Simulation summary

Be2ZnHgS4 (P-42m) (-0.5% biaxial strain in the (001) plane) was studied in LDA, where its energy difference ΔE with respect to the unstrained lattice equals 0.345 meV atom⁻¹ and its ⟨σ_∥⟩ (tension positive) equals -0.535 GPa.
ScHfTaO6 (P42nm) (+1.5% uniaxial strain along [100]) was studied in MACE-MPA-0+D3(BJ) (machine-learned potential), where its energy difference ΔE with respect to the unstrained lattice equals 1.073 meV atom⁻¹ and its stress along the uniaxial loading direction (positive for tension) equals 1.920 GPa.
Within vdW-DF-cx, wolframite-type scandium orthotantalate (P2/c) (uniaxial [010] strain of -3%, laterally clamped) is found to have an energy difference ΔE with respect to the unstrained lattice of 7.840 meV atom⁻¹ and a stress along the uniaxial loading direction (positive for tension) of -7.218 GPa.
Within LDA, cubic double perovskite strontium aluminum tantalate (uniaxial strain ε = +1.2% along [001]) is found to have an energy difference ΔE with respect to the unstrained lattice of 1.414 meV atom⁻¹ and a stress along the uniaxial loading direction (positive for tension) of 3.258 GPa.
Within LDA, GeSiO4 (Cmmm) (+3% shear strain between [001] and [100]) is found to have an energy difference ΔE with respect to the unstrained lattice of 5.285 meV atom⁻¹ and a σ_shear of 6.725 GPa.
Within SG4, scheelite scandium orthovanadate (ε_biax = -0.75% in the (001) plane) is found to have an energy difference ΔE with respect to the unstrained lattice of 1.405 meV atom⁻¹ and a ⟨σ_∥⟩ (tension positive) of -2.641 GPa.
Bi2S2Se (R-3m) (uniaxial [1-100] strain of +1.6%, laterally clamped) was studied in rev-vdW-DF2, where its energy difference ΔE with respect to the unstrained lattice equals 1.903 meV atom⁻¹ and its stress along the uniaxial loading direction (positive for tension) equals 1.366 GPa.
Si5C3Ge2 (I-4m2) (ε_biax = +1.6% in the (001) plane) was studied in PBEsol (remark: doubtful), where its energy difference ΔE with respect to the unstrained lattice equals 3.964 meV atom⁻¹.
Within PBEsol, MoLaN3 (Pmc21) (uniaxial strain ε = -0.8% along [010]) is found to have an energy difference ΔE with respect to the unstrained lattice of 0.594 meV atom⁻¹ and a stress along the uniaxial loading direction (positive for tension) of -1.889 GPa.
BiIn4Sb3 (P-43m) (uniaxial strain ε = +0.8% along [001]) was studied in r²SCAN, where its energy difference ΔE with respect to the unstrained lattice equals 0.215 meV atom⁻¹ and its stress along the uniaxial loading direction (positive for tension) equals 0.272 GPa.
GaTlSSe (C2/m) (uniaxial strain ε = -1.5% along [100]) was studied in r2SCAN+rVV10, where its energy difference ΔE with respect to the unstrained lattice equals 0.779 meV atom⁻¹ and its stress along the uniaxial loading direction (positive for tension) equals -0.651 GPa.
Within SG4, In2GeTe (I-42d) (ε_biax = +1.6% in the (001) plane) is found to have an energy difference ΔE with respect to the unstrained lattice of 2.476 meV atom⁻¹ and a ⟨σ_∥⟩ (tension positive) of 0.791 GPa.
Within GFN1-xTB (tight binding), rock salt indium mononitride (Fm-3m) (ε_biax = -1.6% in the (110) plane) is found to have an energy difference ΔE with respect to the unstrained lattice of 5.291 meV atom⁻¹ and a ⟨σ_∥⟩ (tension positive) of -4.006 GPa.
Within rigid-ion Morse (force field), Ca4SrO5 (C2/m) (ε_biax = -0.8% in the (001) plane) is found to have an energy difference ΔE with respect to the unstrained lattice of 1.187 meV atom⁻¹ and a ⟨σ_∥⟩ (tension positive) of -1.706 GPa.
ZnGa2SeSTe2 (P1) (-1% biaxial strain in the (100) plane) was studied in LDA, where its energy difference ΔE with respect to the unstrained lattice equals 1.285 meV atom⁻¹ and its ⟨σ_∥⟩ (tension positive) equals -0.829 GPa.
Within PBEsol, wurtzite-kesterite CZSiS (ε_biax = -0.75% in the (001) plane) is found to have an energy difference ΔE with respect to the unstrained lattice of 0.999 meV atom⁻¹ and a ⟨σ_∥⟩ (tension positive) of -1.219 GPa.
Ca3PBr3 (Pm-3m) (-1.5% uniaxial strain along [001]) was studied in r2SCAN+D3(BJ), where its energy difference ΔE with respect to the unstrained lattice equals 2.057 meV atom⁻¹ and its stress along the uniaxial loading direction (positive for tension) equals -1.598 GPa.
wurtzite cadmium monosulfide (uniaxial strain ε = +1% along [1-100]) was studied in rSCAN, where its energy difference ΔE with respect to the unstrained lattice equals 0.383 meV atom⁻¹ and its stress along the uniaxial loading direction (positive for tension) equals 0.500 GPa.
Within BEEF-vdW, In2Ba3O6 (I4/mmm) (ε_biax = +1% in the (110) plane) is found to have an energy difference ΔE with respect to the unstrained lattice of 1.745 meV atom⁻¹ and a ⟨σ_∥⟩ (tension positive) of 1.698 GPa.
Within r2SCAN+D3(BJ), 2H-WS2 (P63/mmc) (+2% biaxial strain in the (0001) plane, other dimensions held) is found to have an energy difference ΔE with respect to the unstrained lattice of 13.39 meV atom⁻¹ and a ⟨σ_∥⟩ (tension positive) of 5.866 GPa.
tetragonal yttrium orthoniobate (I41/a) (uniaxial strain ε = +1.5% along [001]) was studied in r²SCAN, where its energy difference ΔE with respect to the unstrained lattice equals 1.609 meV atom⁻¹ and its stress along the uniaxial loading direction (positive for tension) equals 2.755 GPa.
Within PBEsol, BiO2 (dibismuth tetroxide) (C2/c) (uniaxial strain ε = -2.4% along [100]) is found to have an energy difference ΔE with respect to the unstrained lattice of 3.759 meV atom⁻¹ and a stress along the uniaxial loading direction (positive for tension) of -3.574 GPa.
NbGaBa2O6 (Fm-3m) (ε_biax = +3% in the (111) plane) was studied in r²SCAN, where its energy difference ΔE with respect to the unstrained lattice equals 25.38 meV atom⁻¹ and its ⟨σ_∥⟩ (tension positive) equals 9.853 GPa.
chalcopyrite zinc germanium diphosphide (ε_biax = -0.5% in the (110) plane) was studied in SevenNet-0 (machine-learned potential), where its energy difference ΔE with respect to the unstrained lattice equals 0.329 meV atom⁻¹ and its ⟨σ_∥⟩ (tension positive) equals -0.513 GPa.
Within r²SCAN, BaNiF6 (R-3m) (+2% uniaxial strain along [1-100], other dimensions held) is found to have an energy difference ΔE with respect to the unstrained lattice of 1.432 meV atom⁻¹ and a stress along the uniaxial loading direction (positive for tension) of 1.611 GPa.
InAlO2 (I4mm) (uniaxial strain ε = -1% along [110]) was studied in r2SCAN+D4, where its energy difference ΔE with respect to the unstrained lattice equals 1.438 meV atom⁻¹ and its stress along the uniaxial loading direction (positive for tension) equals -2.999 GPa.
AlIn2N3 (P3m1) (ε_biax = -2% in the (0001) plane) was studied in PET-MAD-S 1.6 (machine-learned potential), where its energy difference ΔE with respect to the unstrained lattice equals 11.50 meV atom⁻¹ and its ⟨σ_∥⟩ (tension positive) equals -6.898 GPa.
Within r²SCAN, Zn2K3RbAs2H2 (Pm) (uniaxial [001] strain of -3.6%, laterally clamped) is found to have an energy difference ΔE with respect to the unstrained lattice of 3.020 meV atom⁻¹ and a stress along the uniaxial loading direction (positive for tension) of -1.026 GPa.
Within LDA, Ca2RbCl5 (Immm) (strained +3.6% in shear between [010] and [100]) is found to have an energy difference ΔE with respect to the unstrained lattice of 0.944 meV atom⁻¹ and a σ_shear of 0.337 GPa.
BaPbBO3Br (P3) (-2.4% biaxial strain in the (0001) plane) was studied in PBEsol, where its energy difference ΔE with respect to the unstrained lattice equals 6.659 meV atom⁻¹ and its ⟨σ_∥⟩ (tension positive) equals -2.001 GPa.
Within r2SCAN+D4, Si2CN4 (Aea2) (+0.5% biaxial strain in the (001) plane) is found to have an energy difference ΔE with respect to the unstrained lattice of 0.832 meV atom⁻¹ and a ⟨σ_∥⟩ (tension positive) of 2.046 GPa.
Within GFN1-xTB (tight binding), SnSi7 (P-4m2) (ε_biax = +0.5% in the (001) plane) is found to have an energy difference ΔE with respect to the unstrained lattice of 0.395 meV atom⁻¹ and a ⟨σ_∥⟩ (tension positive) of 0.578 GPa.